Simulation summary

LDA run on tetragonal GaSr3 [#123] finished: min. optical phonon freq. at Γ (imag. as negative) = 61.84 1/cm
r²SCAN run on trigonal ZrLiRbF6 [#149] (remark: doubtful) finished: m_h* (harmonic average over directions) = 5.896 m_0
r²SCAN run on monoclinic AgRbCsSb [#11] finished: heat of formation = -0.50 eV atom⁻¹
PBEsol run on monoclinic TaYN2O [#14] finished: average volume per atom = 12.3 Å³/atom
rVV10 run on C14H14Br2N2OZn [P-1] finished: heat of formation = -0.25 eV atom⁻¹
MACE-MPA-0 (machine-learned potential) run on tetragonal InIr2Nb2 [#127] finished: VRH shear modulus G = 51.56 GPa, Hill-averaged Young's modulus = 140.3 GPa, elastic stiffness constant C11 = 201.2 GPa, elastic stiffness constant C12 = 165.0 GPa, elastic stiffness constant C13 = 122.6 GPa, elastic stiffness constant C33 = 288.9 GPa
r²SCAN run on Mo3Co2Ni [P-6m2] finished: magnetic moment per atom = 0.34 μB per atom
PBEsol run on monoclinic Fe2NiSe4 [#12], -2.25% equibiaxial strain in (001) finished: average volume per atom = 15.1 Å³/atom
vdW-DF3-opt1 run on monoclinic TaBiBa2O6 finished: m_e* = 0.49 m_0
MACE-MPA-0 (machine-learned potential) run on trigonal LuLaGeN2O2 [#156] (remark: doubtful: the cell is unstable against strain in DFT) finished: VRH shear modulus G = 18.24 GPa, Hill-averaged Young's modulus = 51.86 GPa, elastic stiffness constant C11 = 144.7 GPa, elastic stiffness constant C12 = 86.29 GPa, elastic stiffness constant C13 = 73.99 GPa, elastic stiffness constant C33 = 260.1 GPa
r²SCAN run on rhombohedral SnMnAgTlCl6 [#146] finished: magnetic moment per atom = 0.50 μB per atom
PET-OMat-S (machine-learned potential) run on orthorhombic BAlPSb [#42] finished: VRH shear modulus G = 50.04 GPa, Hill-averaged Young's modulus = 125.0 GPa, maximum zone-centre phonon frequency ω_max of the modelled cell = 597.6 1/cm, energy difference ΔE with respect to the P-4m2 ordered configuration = -15.05 meV atom⁻¹, Poisson's ratio ν_H in the Hill approximation = 0.249, Vickers hardness H_V from an empirical formula = 7.556 GPa